Simulation summary

According to r2SCAN+rVV10, calcium- and titanium-codoped wurtzite GaN, with 8.33% and 8.33% of cation sites occupied, respectively (unstressed, disorder represented by a single Ga40Ca4Ti4N48 quasirandom cell) has a mean basal-plane Born effective charge of N (⊥ c) of -2.72 e and an average Born effective charge of N, ∥ c of -2.88 e. At the r2SCAN with a full core hole level, an O atom (neighbours Ga at 1.87 Å (which has 4 O), Zn at 1.90 Å (4 O), Zn at 1.91 Å (4 O)) in InGaZnO4 (amorphous, low density, 5.24 g/cm³) (quenched structure 4, no defects, broadening of 1 eV, energy axis shifted so the ZnO peak matches experiment) (remark: not checked against measurements; a learned potential made the glass) shows a cross section at the 1st of 3 maxima in the O K-edge NEXAFS spectrum of 1.03 Mb, a peak absorption cross section at the oxygen K edge (2nd peak out of 3) of 0.95 Mb and a photoabsorption cross-section σ at the 3rd of 3 O K-edge peaks of 0.48 Mb. According to ωB97M-V/SMD//B3LYP-D4, aqueous-phase silicon–oxygen bond scission by H3PO4 in silicon oxynitride modeled as the Si(NH2)2(OH)-OSiH3 cluster (3 additional explicit water molecules, 1 M etchant, associative mechanism) (remark: this method missed its lab check) has a free energy of adduct intermediate IM3 with respect to the isolated reactants at 25 °C of -46.3 kJ/mol, a ΔG(INT4) vs. separated reactants (adduct, 25 °C) of -3.1 kJ/mol, a ΔG(TS5, Si-O breaking) at 25 °C relative to separated reactants of 16.0 kJ/mol and a Gibbs free energy of the product complex relative to the separated reactants at 25 °C of 4.9 kJ/mol. According to a mean-field microkinetic model on rev-vdW-DF2 (worse than guessing on published processes), three-step thermal ALD of Ir on the Ir(111) surface with sequential IrCl(CO)3, O2 and CH3OH exposures (doses: 10 Pa for 2 s then 100 Pa for 10 s then 100 Pa for 10 s, with 5 s purges) (remark: this model missed its lab check; the model has no sink for the precursor's carbon, so any that stays limits growth; by-products leave only because the model's crowding weakens their binding; unlimited, CVD-like growth from an endless supply of gas) has a net number of Ir atoms deposited per unit area per cycle at 300 °C of 45 atoms/nm². At the r2SCAN-D4//ωB97X-D3(BJ) level, the gas-phase ion-pair formation e⁻ + InMe(AsH3) → In(AsH3)⁺ + CH3⁻ + e⁻ (remark: not checked against measurements) shows a thermochemical threshold at 0 K of 7.55 eV. At the r2SCAN+rVV10 level, a Ti atom (in C6H18N3Ti; bonded to 3 N, and to 2 W of the surface) of the adsorbed product of the step Ti(NMe2)4 → Ti(NMe2)3* + NMe2* on clean W(110) (adsorbed at a surface density of 0.88 × 10¹⁴ per cm²) (remark: the product may have lower forms) shows a length of the shortest titanium–nitrogen bond of 1.92 Å, a length of the longest titanium–nitrogen bond of 2.13 Å, a minimum Ti–W bond distance to the substrate of 2.55 Å, a d_max(Ti–W) to the surface of 3.26 Å and a z − z(top heavy atom of the adsorbate-free surface) of 2.3 Å. At the ωB97X-D3(BJ) level, gaseous AlMe2(NEtMe)⁺ (doublet, cation of: (ethylmethylamido)dimethylaluminium) shows a zero-point vibrational energy (ZPVE) of 4.925 eV. At the rev-vdW-DF2 level, HCOO adsorbed on Co(0001) (simulation cell of 0.85 nm² in the surface plane) shows a surface work function at 4.7 adsorbates/nm² of 4.25 eV, an adsorbate Bader charge, averaged over the adlayer, at 4.7 adsorbates/nm² of -0.63 e, a surface work function at 5.9 adsorbates/nm² of 4.15 eV, an adsorbate Bader charge, averaged over the adlayer, at 5.9 adsorbates/nm² of -0.61 e, a surface work function at 7.1 adsorbates/nm² of 4.08 eV and an adsorbate Bader charge, averaged over the adlayer, at 7.1 adsorbates/nm² of -0.60 e. At the r2SCAN+rVV10 level, bis(tert-butylimido)bis(dimethylamido)molybdenum adsorbed on clean Ru(0001) (lateral cell area: 1.57 nm²) shows a change in the cell's dipole moment on adsorption (positive if its positive end points outward) of 1.51 e Å, a work-function shift on adsorption of -1.76 eV, a zero-point vibrational energy correction to E_ads of 0.00 eV and a harmonic-limit adsorption entropy at 250 °C, 1 bar of -306 J/(mol K). At the r2SCAN-D4/SMD//B3LYP-D4 with no outer waters level, the aqueous conversion of [Co(NO3)2(H2O)3] (distorted pentagonal bipyramidal, quartet, ligand bound by 4 O) to [Co(NO3)2(H2O)4] (octahedral, quartet, ligand bound by 2 O) (balanced by liquid water; ligand, in any protonation state: nitrate) (remark: not checked against measurements) shows a ΔG⦵ at 25 °C of 6.9 kJ/mol. According to PBE0-D3(BJ), gaseous Ru(EtCp)Et(CO)2 has an electric dipole moment of 3.51 D, an E_HOMO of -6.47 eV, a computed HOMO–LUMO gap of 5.83 eV, a ZPE of 589.0 kJ/mol, a molar entropy under standard conditions of pressure, 298 K of 516 J/(mol K) and a harmonic frequency of the strongest IR band of 2058 cm⁻¹. According to ωB97M-V//ωB97X-D3(BJ), the gas-phase dissociation SiEtCl3⁺ → SiCl3⁺ + C2H5 (remark: not checked against measurements) has a reaction energy for dissociation at 0 K of 1.55 eV. At the RPBE//r2SCAN+rVV10 level, Cl-covered Pd(110) at a coverage of 1.2 Cl atoms/nm², starting from the clean surface (lateral cell area of 0.86 nm²) (remark: its electronic state is in doubt; r2SCAN+rVV10 missed its lab check on level shifts; r2SCAN+rVV10's magnetism here may be an artefact) shows a work function Φ of 4.92 eV and a ΔΦ relative to the unmodified surface of 0.36 eV. At the r2SCAN with HSE06 band edges + a hydrogenic model with r2SCAN's band mass level, zinc incorporated on the gallium sublattice (Zn_Ga) in zincblende gallium arsenide in F-43m, No. 216 (at the chemical-potential limit giving the lowest formation energy, Δμ(Zn) = -0.22 eV, Δμ(Ga) = -0.68 eV (elemental references)) (remark: not checked against measurements) shows a defect formation energy at the valence band maximum (q = 0) of 0.51 eV. According to HSE06 on r2SCAN+rVV10 geometries, the (110) 180° DW in the tetragonal phase of BaTiO3 (ε_11 = ε_22 = -2.5%, P ∥ x_3) (remark: not checked against measurements; may not be converged with the cell's length) has a domain-wall migration barrier per unit area of 110.2 mJ/m². According to r2SCAN on r2SCAN+rVV10 geometries, the reaction Si-H + NH3 → Si-NH2 + H2 of one molecule with one Si-H bond in amorphous SiN:H containing 20 at.% hydrogen (modeled as Si44N62H26) (search over bonds of this kind, lowest result) (remark: barely checked against measurements; the glass is a bond-switching model; probably about 0.2 eV too low, to judge by coupled cluster on molecules) has a transition-state energy relative to the gas-phase molecule and pristine glass of 1.07 eV.